TiN [Fm-3m], free-standing (110) slab, 2.99 nm thick,, 20 atomic layers, 300 K, current along [1-10] / RPBE on rescaled r2SCAN geometries (remark: not checked against measurements) / conductance per unit width in the ballistic limit (Fermi energy shifted by -0.2 eV): 31.0 G₀/nm / conductance per unit width in the ballistic limit (Fermi energy shifted by -0.1 eV): 30.6 G₀/nm / conductance per unit width in the ballistic limit (Fermi energy shifted by +0.1 eV): 32.7 G₀/nm / conductance per unit width in the ballistic limit (Fermi energy shifted by +0.2 eV): 32.9 G₀/nm
Ru(cyclo[CCHCHCHCHCH])(chd) adsorbed on Al-terminated RuAl(100), chd: 1,3-cyclohexadiene / RPBE//rev-vdW-DF2 (remark: the same calculation in rev-vdW-DF2 missed its lab check) / formation energy w.r.t. Ru(s) + CH4(g) + H2(g): 14.43 eV
gaseous BH2OCH(CH2N(CH3)2)(CH3), 10 Pa in 100 Pa of N2 / unimolecular rate theory on r2SCAN-D4//PBE0-D3(BJ) (remark: the same calculation in ωB97M-V missed its lab check on main-group rates; faster routes may be missing) / log10 of the upper-bound overall first-order rate of one-step unimolecular decomposition in s⁻¹ at 100 °C: -14.4 / log10 of the upper-bound overall first-order rate of one-step unimolecular decomposition in s⁻¹ at 200 °C: -7.1 / log10 of the upper-bound overall first-order rate of one-step unimolecular decomposition in s⁻¹ at 300 °C: -2.4 / log10 of the upper-bound overall first-order rate of one-step unimolecular decomposition in s⁻¹ at 400 °C: 1.0 / temperature at which the maximum estimate of the total one-step unimolecular dissociation rate reaches 0.01 s⁻¹: 310 °C
amorphous InGaZnO4 of low density (4.75 g/cm³), O atom (bonded to 2 In and 1 Ga; 3.66 Å from the defect) at an O vacancy (charge 0; the missing O was bonded to 3 In; nearest metals In at 1.7 Å, In at 1.9 Å, In at 2.0 Å, Zn at 3.1 Å and Zn at 3.4 Å) / r²SCAN (remark: not checked against measurements; a learned potential made the glass; with the core hole its sign may differ) / O 1s binding energy shift in the initial-state approximation, relative to the O mean in the pristine film: -0.40 eV / initial-state ΔBE(O 1s) vs. the same atom without the defect: 0.05 eV